## diamond cubic silicon (Fd3̄m, no. 227), substitutional C impurity (CSi), with the pure elements as reservoirs
HSE06 results
remark: not checked against measurements
formation energy with Fermi level in mid gap: 1.71 eV
most stable charge with Fermi level in mid gap: 0.00 e
formation energy with Fermi level at valence band top (charge 0): 1.71 eV

## gas-phase dissociative electron attachment e⁻ + Se(NMe2)(OH) → Se(NMe2)⁻ + OH
B2GP-PLYP-D3(BJ)//ωB97X-D3(BJ) results
remark: not checked against measurements
thermochemical threshold energy at 0 K: 1.16 eV

## rock salt GaN with B on 2.08% of the cation sites, stress-free, one quasi-random Ga47BN48 cell
r2SCAN results
remark: the same calculation in r2SCAN+rVV10 missed its lab check
energy relative to the wurtzite phase: 938.2 meV per formula unit

## Ga-site-doped GaN (P63mc, [Ge]/([Ge]+[Ga]) = 2.78%, N_Ge = 1.2×10²¹ cm⁻³), periodic array of neutral dopants, at the undoped r2SCAN lattice, no spin-orbit coupling
TASK on r²SCAN geometries results
remark: the same calculation in HSE06 missed its lab check
optical effective mass along c (undoped host with as many electrons in rigid bands): 0.409 m_e
optical effective mass perpendicular to c (undoped host with as many electrons in rigid bands): 0.465 m_e

## Al/Sc-terminated Al₃Sc(111) with adsorbed CH₂CC
r²SCAN+rVV10//rev-vdW-DF2 results
remark: the same calculation in rev-vdW-DF2 missed its lab check
formation energy (against CH4(g) and H2(g)): 4.53 eV

## β-gallium oxide, Fe-for-Ga substitution (FeGa), on the Ga site with 6 O neighbours at a mean 2.00 Å, net spin 5 μB at charge 0 and 4 μB at charge -1
HISS results
remark: the host also self-traps holes; this level is far from its measurements; such values missed their lab check
emission width at 0 K (hole capture at charge -1): 0.60 eV

## Co_Ir in the first atomic plane of stepped Ir(211)
r²SCAN+rVV10 on rescaled rev-vdW-DF2 geometries results
remark: the same calculation in rev-vdW-DF2 missed its lab check on pure metals
substitution energy (Co taken from ferromagnetic solid Co, Ir returned to solid Ir): -0.25 eV
segregation energy (from the like site 4.6 Å deep, negative if this site is favored): -0.39 eV

## indium zinc oxide (amorphous, 1 In per 1 Zn), O atom (bonded to 2 In and 2 Zn; to 2 In and 1 Zn without the defect; 2.70 Å from the defect) at interstitial H (charge -1; as H on metal; nearest metals Zn at 1.8 Å, In at 1.9 Å, Zn at 2.0 Å, Zn at 3.0 Å and In at 3.1 Å)
LAK on r²SCAN geometries results
remark: such values missed their lab check; a learned potential made the glass; it may ionize in a larger cell; usually not the lowest form at this charge
quadrupole coupling C_Q of ¹⁷O: -3.90 MHz